Calculated properties

Q: What does rev-vdW-DF2 give for PF<sub>3</sub> on the Ni-terminated (100) surface of δ-Ni<sub>2</sub>Si (axes b < a < c) bearing 15.3 Si atoms per nm² (cell cross-section 1.05 nm^2)?
A: The F-P bond length within the adsorbate is 1.59 Å.